SiO$_{2}$(101) (α-cristobalite, 4.9 single silanols/nm²), band of the O-H stretch of weakly hydrogen-bonded OH bonded to Si (one mode per cell) at the reacting site before the step Y-O-H* + HfCl4 → Y-O-HfCl3* + HCl (earlier: YCp3 binds at O-H and loses Cp as CpH, then H2O replaces the grafted group's Cp with OH, releasing CpH (twice)), simulation cell of 1.6 nm² | PBEsol (remark: not checked against measurements; one OH had gained or lost an atom beforehand, which the equation doesn't show; rough, from few k-points) | in-plane infrared intensity I$_{x}$ + I$_{y}$ per cell 590 km/mol